DFT results

According to vdW-DF3-opt2, GaNaSi (space group #194) (remark: doubtful: it includes the strain energy of another functional's geometry) has a formation energy of -0.1 eV/atom.